Simulation summary

Compound; Case; Functional; Remark; Migration barrier of the pair of substitutional Zr and a vacancy on Rh sites (along [-101]) [eV]; Migration barrier of the pair of substitutional Zr and a vacancy on Rh sites (along [1-21]) [eV]
Zr diffusion along the coincidence interface of Rh(111) with Ti-terminated TiN(111); matched at 16:13 surface cells, rotated by 13.9°, TiN strained by -0.4% and -0.4%; RPBE; "the same calculation in r2SCAN missed its lab check; an idealized interface; metastable, as the host can rebuild around the defect"; 1.70; 1.70